Au4Ag3InCo2 [Amm2] by SevenNet-l3i5 (machine-learned potential) (remark: not the ground state; without LO-TO splitting) => ω_max(Γ) 181 cm-1
AuHSe [P-1] by vdW-DF-C09 (remark: without LO-TO splitting) => ω_max(Γ) 4022 cm-1
Fe3Pt2Co3 [P-4m2] by EAM (force field) (remark: without LO-TO splitting) => ω_max(Γ) 276 cm-1
bismuth arsenate [I4_1/amd] by MACE-MPA-0 (machine-learned potential) (remark: without LO-TO splitting) => ω_max(Γ) 793 cm-1
Sn2CoMgO6 [R3] by SevenNet-l3i5 (machine-learned potential) (remark: without LO-TO splitting) => ω_max(Γ) 582 cm-1
Cr8N [P4_2/mnm] by r²SCAN (remark: without LO-TO splitting) => ω_max(Γ) 740 cm-1
Au3Ni12Co [P4/mmm] by PBEsol (remark: without LO-TO splitting) => ω_max(Γ) 280 cm-1
B2 ScAg [Pm-3m] by MACE-MPA-0 (machine-learned potential) (remark: without LO-TO splitting) => ω_max(Γ) 142 cm-1
C9H8INO2S [P-1], at 3 GPa by rVV10 (remark: without LO-TO splitting) => ω_max(Γ) 3093 cm-1
BaPbTaNbO6 [F-43m] by PBEsol (remark: without LO-TO splitting) => ω_max(Γ) 739 cm-1
Hf2RbCl6 [P-31m] by PET-OMat-S (machine-learned potential) (remark: without LO-TO splitting) => ω_max(Γ) 281 cm-1
CI3F3Ge [C2/m] by rVV10 (remark: without LO-TO splitting) => ω_max(Γ) 1041 cm-1
Cu6Sn [R-3m] by GFN1-xTB (tight binding) (remark: without LO-TO splitting) => ω_max(Γ) 196 cm-1
YSrF5 [P4/mmm] by SevenNet-0+D3(BJ) (machine-learned potential) (remark: without LO-TO splitting) => ω_max(Γ) 419 cm-1
Ag3Au2Sc2 [C2/m] by PET-MAD-S 1.6 (machine-learned potential) (remark: without LO-TO splitting) => ω_max(Γ) 225 cm-1
Au4Pd3Ti2 [C2/m] by PBEsol (remark: without LO-TO splitting) => ω_max(Γ) 227 cm-1
Nb2CaS6 [C2/m] by PBEsol (remark: without LO-TO splitting) => ω_max(Γ) 438 cm-1
Al2In3BP6 [P3m1] by GFN1-xTB (tight binding) (remark: without LO-TO splitting) => ω_max(Γ) 621 cm-1
C6H2Cl2O4 [P21/c] by PET-OMat-S+D3(BJ) (machine-learned potential) (remark: without LO-TO splitting) => ω_max(Γ) 2988 cm-1
Co2Fe2Mn3 [R3m] by SevenNet-0 (machine-learned potential) (remark: without LO-TO splitting) => ω_max(Γ) 305 cm-1
Ga3Co12Ir [P4/mmm] by SevenNet-0 (machine-learned potential) (remark: without LO-TO splitting) => ω_max(Γ) 231 cm-1
ordered Ga0.8Al0.2As [I-4] by GFN1-xTB (tight binding) (remark: without LO-TO splitting) => ω_max(Γ) 317 cm-1
TiSrN2O8 [C2/c] by SevenNet-0+D3(BJ) (machine-learned potential) (remark: without LO-TO splitting) => ω_max(Γ) 1088 cm-1
Ca2Co3Au [R-3m] by PBEsol (remark: without LO-TO splitting) => ω_max(Γ) 242 cm-1